Simulation summary

According to DFT-r2SCAN, Mo₃B₂ (P4/mbm, tetragonal) has a shortest B–B distance of 1.91 Å and a dNN(Mo–B) of 2.35 Å. According to DFT-HSE06, TaTe₄I (P1̄, triclinic) has a calculated minimum vertical gap between the valence and conduction bands of 0.68 eV, a calculated band-gap energy (incl. SOC) of 0.57 eV and a calculated minimum direct band gap with spin-orbit coupling of 0.58 eV. At the r²SCAN+rVV10 level, NiIn₂Se₄ (P1, triclinic) shows a net spin moment of 0.0 Bohr magnetons per atom. According to DFT-r2SCAN, Ba8RhPdPt2 (Cmmm) has a volume of 43 Å^3/atom. According to r²SCAN + spin-orbit coupling, Al11O15N (P1) has a valence-band spin splitting of 0.00 meV and a conduction-band spin splitting Δc of 0.00 meV. According to r²SCAN+rVV10, KAgCdS2 (P2/c) has a dNN(Ag–S) of 2.34 Å, a dNN(Cd–S) of 2.61 Å and a dNN(K–S) of 3.19 Å. At the r²SCAN+rVV10 level, Cr2Cu2As3O (P4/nmm) shows a zz component of the Cu electric-field-gradient tensor in its principal axis system of 1.14 ×10²¹ V/m², an electric field gradient asymmetry η at the copper nucleus of 0.17, an abs(CQ) for Cu of 6.08 MHz, a highest nuclear quadrupole resonance frequency of copper of 3.06 MHz, a zz component of the O electric-field-gradient tensor in its principal axis system of -1.98 ×10²¹ V/m² and an electric field gradient asymmetry η at the oxygen nucleus of 0.00. At the DFT-r2SCAN level, Y₃Ni₂Sn₃ (Cmcm, orthorhombic) shows a calculated band-gap energy (incl. SOC) of 0.00 eV.